DFT results

## amorphous SiO2 with 1.4 free OH per nm², etch step (*O)2SiF2 + HF(g) + NH3(g) → (*O)SiF3 + *OH + NH3(g) (HF breaking the Si-O back bond, with NH3 as the proton's relay; once the site has reacted with 1 HF), at the Si that starts bonded to F at 1.58, F at 1.58, O at 1.59 and O at 1.61 Å, whose 1.59 Å bond breaks, 1.45 nm² cell
r2SCAN+rVV10 results
remark: one patch of a glass that a learned potential made; one site of one small amorphous model; other bonds change too; the saddle may be that of another motion; the surface is metastable, as it has a lower form
zero-point correction to the activation barrier (from an intermediate): -0.09 eV
zero-point correction to the transition-state energy (relative to the separated reactants): 0.17 eV